First-principles data

Within r²SCAN on HSE06 geometries, a pair made of a S dopant on a N site and a Zr dopant on an Al site in wurtzite aluminium nitride [P6_3mc, No. 186] (charge -1, spin 1/2, about C1 symmetry, nucleus: Al with 3 N at 1.85 to 1.87 Å and 1 S at 2.18 Å, 3.76 Å from the atom with the most spin) (remark: the ground state is unsure; the isotropic part lacks core polarization) is found to have an a_iso(²⁷Al) of 34.6 MHz and a ²⁷Al anisotropic hyperfine constant b (A∥ = a + 2b) of 2.47 MHz.
Ta in an interstitial position in corundum (aluminum(III) oxide) (charge +1, spin 1, about S6 symmetry, nucleus: Al with 6 O at 1.82 to 2.01 Å, 2.87 Å from the atom with the most spin, mean of 6 alike) was studied in DD-PBE0 on HSE06 geometries (remark: the isotropic part lacks core polarization), where its a_iso(²⁷Al) equals 1.80 MHz and its ²⁷Al anisotropic hyperfine constant b (A∥ = a + 2b) equals 0.65 MHz.